crystal  symmetry  functional  result
Ti2InC  P63/mmc  DFT-r2SCAN  transport spin polarisation Pt (negative for minority spin) 0.00 %; minimum plasma frequency over all directions 1.74 eV; ħω_p (largest principal component) 4.24 eV; ρλ product 19.9 10⁻¹⁶ Ω m²; resistivity–mean free path product along the most favorable axis 14.4 10⁻¹⁶ Ω m²; ρ0λ along the worst transport axis 85.2 10⁻¹⁶ Ω m²
YPt2Zn4  No. 136  DFT-r2SCAN  transport spin polarisation Pt (negative for minority spin) 0.00 %; minimum plasma frequency over all directions 4.60 eV; ħω_p (largest principal component) 5.91 eV; ρλ product 14.3 10⁻¹⁶ Ω m²; resistivity–mean free path product along the most favorable axis 11.4 10⁻¹⁶ Ω m²; ρ0λ along the worst transport axis 16.3 10⁻¹⁶ Ω m²
Zr4GaC3  No. 194  DFT-r2SCAN  transport spin polarisation Pt (negative for minority spin) 0.00 %; minimum plasma frequency over all directions 1.17 eV; ħω_p (largest principal component) 3.73 eV; ρλ product 29.1 10⁻¹⁶ Ω m²; resistivity–mean free path product along the most favorable axis 20.5 10⁻¹⁶ Ω m²; ρ0λ along the worst transport axis 177.9 10⁻¹⁶ Ω m²
La3Nb8O24  No. 12  DFT-r2SCAN  transport spin polarisation Pt (negative for minority spin) 0.00 %; minimum plasma frequency over all directions 0.10 eV; ħω_p (largest principal component) 2.41 eV; ρλ product 68.4 10⁻¹⁶ Ω m²; resistivity–mean free path product along the most favorable axis 43.6 10⁻¹⁶ Ω m²; root mean square Fermi velocity 4.95 10⁵ m/s
Y2S  No. 129  DFT-r2SCAN  transport spin polarisation Pt (negative for minority spin) 0.00 %; minimum plasma frequency over all directions 1.10 eV; ħω_p (largest principal component) 2.92 eV; ρλ product 35.8 10⁻¹⁶ Ω m²; resistivity–mean free path product along the most favorable axis 25.6 10⁻¹⁶ Ω m²; ρ0λ along the worst transport axis 178.9 10⁻¹⁶ Ω m²
D022 niobium trialuminide  -  r²SCAN+rVV10  transport spin polarisation Pt (negative for minority spin) 0.00 %; root mean square Fermi velocity 3.36 10⁵ m/s; minimum plasma frequency over all directions 1.55 eV; ρλ product 77.1 10⁻¹⁶ Ω m²; resistivity–mean free path product along the most favorable axis 63.6 10⁻¹⁶ Ω m²; ρ0λ along the worst transport axis 86.2 10⁻¹⁶ Ω m²
Pt5Ge  C2/m  DFT-r2SCAN  transport spin polarisation Pt (negative for minority spin) 0.00 %; minimum plasma frequency over all directions 2.82 eV; ħω_p (largest principal component) 3.42 eV; ρλ product 17.5 10⁻¹⁶ Ω m²; resistivity–mean free path product along the most favorable axis 14.6 10⁻¹⁶ Ω m²; ρ0λ along the worst transport axis 20.6 10⁻¹⁶ Ω m²
trinickel boride  No. 62  DFT-r2SCAN  transport spin polarisation Pt (negative for minority spin) 0.00 %; minimum plasma frequency over all directions 2.83 eV; ħω_p (largest principal component) 3.88 eV; ρλ product 10.7 10⁻¹⁶ Ω m²; resistivity–mean free path product along the most favorable axis 8.7 10⁻¹⁶ Ω m²; ρ0λ along the worst transport axis 16.1 10⁻¹⁶ Ω m²
In4SbS8  No. 8  DFT-r2SCAN  transport spin polarisation Pt (negative for minority spin) 0.00 %; minimum plasma frequency over all directions 0.07 eV; ħω_p (largest principal component) 1.40 eV; ρλ product 172.8 10⁻¹⁶ Ω m²; resistivity–mean free path product along the most favorable axis 59.5 10⁻¹⁶ Ω m²; root mean square Fermi velocity 2.08 10⁵ m/s
Ba2Rh2Sn  Immm  r²SCAN+rVV10  transport spin polarisation Pt (negative for minority spin) 0.00 %; root mean square Fermi velocity 3.48 10⁵ m/s; minimum plasma frequency over all directions 1.90 eV; ρλ product 16.4 10⁻¹⁶ Ω m²; resistivity–mean free path product along the most favorable axis 11.9 10⁻¹⁶ Ω m²; ρ0λ along the worst transport axis 46.5 10⁻¹⁶ Ω m²
Ta2GaSb3  No. 115  DFT-r2SCAN  transport spin polarisation Pt (negative for minority spin) 0.00 %; minimum plasma frequency over all directions 1.75 eV; ħω_p (largest principal component) 2.13 eV; ρλ product 44.2 10⁻¹⁶ Ω m²; resistivity–mean free path product along the most favorable axis 37.8 10⁻¹⁶ Ω m²; ρ0λ along the worst transport axis 66.8 10⁻¹⁶ Ω m²
FeB-type YPt  -  r²SCAN+rVV10  transport spin polarisation Pt (negative for minority spin) 0.00 %; root mean square Fermi velocity 4.73 10⁵ m/s; minimum plasma frequency over all directions 3.16 eV; ρλ product 16.5 10⁻¹⁶ Ω m²; resistivity–mean free path product along the most favorable axis 13.7 10⁻¹⁶ Ω m²; ρ0λ along the worst transport axis 24.1 10⁻¹⁶ Ω m²
HfTi4N4  No. 87  DFT-r2SCAN  transport spin polarisation Pt (negative for minority spin) 0.00 %; minimum plasma frequency over all directions 3.84 eV; ħω_p (largest principal component) 4.48 eV; ρλ product 12.3 10⁻¹⁶ Ω m²; resistivity–mean free path product along the most favorable axis 10.6 10⁻¹⁶ Ω m²; ρ0λ along the worst transport axis 13.5 10⁻¹⁶ Ω m²
Ir2TiAl  No. 139  DFT-r2SCAN  transport spin polarisation Pt (negative for minority spin) 65 %; minimum plasma frequency over all directions 1.69 eV; ħω_p (largest principal component) 4.46 eV; ρλ product 13.9 10⁻¹⁶ Ω m²; resistivity–mean free path product along the most favorable axis 10.1 10⁻¹⁶ Ω m²; ρ0λ along the worst transport axis 56.9 10⁻¹⁶ Ω m²
thiospinel Ni2CoS4  No. 227  DFT-r2SCAN  transport spin polarisation Pt (negative for minority spin) -60 %; minimum plasma frequency over all directions 2.69 eV; ħω_p (largest principal component) 2.69 eV; ρλ product 23.8 10⁻¹⁶ Ω m²; resistivity–mean free path product along the most favorable axis 23.8 10⁻¹⁶ Ω m²; ρ0λ along the worst transport axis 23.8 10⁻¹⁶ Ω m²
K2Sb3Te6  C2/m  r²SCAN+rVV10  transport spin polarisation Pt (negative for minority spin) 0.00 %; root mean square Fermi velocity 3.66 10⁵ m/s; minimum plasma frequency over all directions 0.54 eV; ρλ product 48.0 10⁻¹⁶ Ω m²; resistivity–mean free path product along the most favorable axis 32.4 10⁻¹⁶ Ω m²; ρ0λ along the worst transport axis 729.0 10⁻¹⁶ Ω m²
Ti4Ta2C5  C2/m  DFT-r2SCAN  transport spin polarisation Pt (negative for minority spin) 0.00 %; minimum plasma frequency over all directions 3.22 eV; ħω_p (largest principal component) 4.27 eV; ρλ product 16.7 10⁻¹⁶ Ω m²; resistivity–mean free path product along the most favorable axis 12.6 10⁻¹⁶ Ω m²; ρ0λ along the worst transport axis 20.9 10⁻¹⁶ Ω m²
InHf4N3  No. 194  DFT-r2SCAN  transport spin polarisation Pt (negative for minority spin) 0.00 %; minimum plasma frequency over all directions 2.74 eV; ħω_p (largest principal component) 2.87 eV; ρλ product 28.3 10⁻¹⁶ Ω m²; resistivity–mean free path product along the most favorable axis 27.5 10⁻¹⁶ Ω m²; ρ0λ along the worst transport axis 29.8 10⁻¹⁶ Ω m²
Au5ZnIn  No. 63  DFT-r2SCAN  transport spin polarisation Pt (negative for minority spin) 0.00 %; minimum plasma frequency over all directions 6.60 eV; ħω_p (largest principal component) 7.30 eV; ρλ product 12.5 10⁻¹⁶ Ω m²; resistivity–mean free path product along the most favorable axis 11.4 10⁻¹⁶ Ω m²; ρ0λ along the worst transport axis 13.4 10⁻¹⁶ Ω m²
AuIn  Pm-3m  DFT-r2SCAN  transport spin polarisation Pt (negative for minority spin) 0.00 %; minimum plasma frequency over all directions 9.48 eV; ħω_p (largest principal component) 9.48 eV; ρλ product 7.9 10⁻¹⁶ Ω m²; resistivity–mean free path product along the most favorable axis 7.9 10⁻¹⁶ Ω m²; ρ0λ along the worst transport axis 7.9 10⁻¹⁶ Ω m²
In2Bi  No. 194  r²SCAN+rVV10  transport spin polarisation Pt (negative for minority spin) 0.00 %; root mean square Fermi velocity 10.71 10⁵ m/s; minimum plasma frequency over all directions 6.40 eV; ρλ product 13.6 10⁻¹⁶ Ω m²; resistivity–mean free path product along the most favorable axis 13.3 10⁻¹⁶ Ω m²; ρ0λ along the worst transport axis 13.8 10⁻¹⁶ Ω m²
YPtAl  Pnma  DFT-r2SCAN  transport spin polarisation Pt (negative for minority spin) 0.00 %; minimum plasma frequency over all directions 2.88 eV; ħω_p (largest principal component) 3.86 eV; ρλ product 19.4 10⁻¹⁶ Ω m²; resistivity–mean free path product along the most favorable axis 16.8 10⁻¹⁶ Ω m²; ρ0λ along the worst transport axis 25.5 10⁻¹⁶ Ω m²
V2InC  No. 194  DFT-r2SCAN  transport spin polarisation Pt (negative for minority spin) 0.00 %; minimum plasma frequency over all directions 2.96 eV; ħω_p (largest principal component) 3.92 eV; ρλ product 13.4 10⁻¹⁶ Ω m²; resistivity–mean free path product along the most favorable axis 11.9 10⁻¹⁶ Ω m²; ρ0λ along the worst transport axis 18.1 10⁻¹⁶ Ω m²
Y3SnN  No. 221  DFT-r2SCAN  transport spin polarisation Pt (negative for minority spin) 0.00 %; minimum plasma frequency over all directions 4.17 eV; ħω_p (largest principal component) 4.17 eV; ρλ product 14.9 10⁻¹⁶ Ω m²; resistivity–mean free path product along the most favorable axis 14.9 10⁻¹⁶ Ω m²; ρ0λ along the worst transport axis 14.9 10⁻¹⁶ Ω m²
YAl2Si2  No. 164  DFT-r2SCAN  transport spin polarisation Pt (negative for minority spin) 0.00 %; minimum plasma frequency over all directions 1.68 eV; ħω_p (largest principal component) 5.73 eV; ρλ product 17.6 10⁻¹⁶ Ω m²; resistivity–mean free path product along the most favorable axis 12.4 10⁻¹⁶ Ω m²; ρ0λ along the worst transport axis 105.3 10⁻¹⁶ Ω m²
BaAuZn  No. 194  DFT-r2SCAN  transport spin polarisation Pt (negative for minority spin) 0.00 %; minimum plasma frequency over all directions 4.14 eV; ħω_p (largest principal component) 5.14 eV; ρλ product 14.5 10⁻¹⁶ Ω m²; resistivity–mean free path product along the most favorable axis 14.1 10⁻¹⁶ Ω m²; ρ0λ along the worst transport axis 15.6 10⁻¹⁶ Ω m²
Sr2In3  No. 43  DFT-r2SCAN  transport spin polarisation Pt (negative for minority spin) 0.00 %; minimum plasma frequency over all directions 2.31 eV; ħω_p (largest principal component) 3.21 eV; ρλ product 32.8 10⁻¹⁶ Ω m²; resistivity–mean free path product along the most favorable axis 26.2 10⁻¹⁶ Ω m²; ρ0λ along the worst transport axis 38.1 10⁻¹⁶ Ω m²
ScZr4Te8  C2/m  DFT-r2SCAN  transport spin polarisation Pt (negative for minority spin) 0.00 %; minimum plasma frequency over all directions 1.20 eV; ħω_p (largest principal component) 2.85 eV; ρλ product 36.5 10⁻¹⁶ Ω m²; resistivity–mean free path product along the most favorable axis 24.8 10⁻¹⁶ Ω m²; ρ0λ along the worst transport axis 109.4 10⁻¹⁶ Ω m²
SrPdTl2  Cmcm  DFT-r2SCAN  transport spin polarisation Pt (negative for minority spin) 0.00 %; minimum plasma frequency over all directions 3.94 eV; ħω_p (largest principal component) 4.88 eV; ρλ product 16.3 10⁻¹⁶ Ω m²; resistivity–mean free path product along the most favorable axis 13.3 10⁻¹⁶ Ω m²; ρ0λ along the worst transport axis 19.5 10⁻¹⁶ Ω m²
Pt3Pb2Te2  No. 59  r²SCAN+rVV10  transport spin polarisation Pt (negative for minority spin) 0.00 %; root mean square Fermi velocity 6.09 10⁵ m/s; minimum plasma frequency over all directions 2.45 eV; ρλ product 32.0 10⁻¹⁶ Ω m²; resistivity–mean free path product along the most favorable axis 25.9 10⁻¹⁶ Ω m²; ρ0λ along the worst transport axis 55.6 10⁻¹⁶ Ω m²
YAgSi  No. 189  DFT-r2SCAN  transport spin polarisation Pt (negative for minority spin) 0.00 %; minimum plasma frequency over all directions 0.99 eV; ħω_p (largest principal component) 1.79 eV; ρλ product 99.4 10⁻¹⁶ Ω m²; resistivity–mean free path product along the most favorable axis 61.5 10⁻¹⁶ Ω m²; ρ0λ along the worst transport axis 143.8 10⁻¹⁶ Ω m²
BaCd  No. 221  r²SCAN+rVV10  transport spin polarisation Pt (negative for minority spin) 0.00 %; root mean square Fermi velocity 6.75 10⁵ m/s; minimum plasma frequency over all directions 4.70 eV; ρλ product 15.3 10⁻¹⁶ Ω m²; resistivity–mean free path product along the most favorable axis 15.3 10⁻¹⁶ Ω m²; ρ0λ along the worst transport axis 15.3 10⁻¹⁶ Ω m²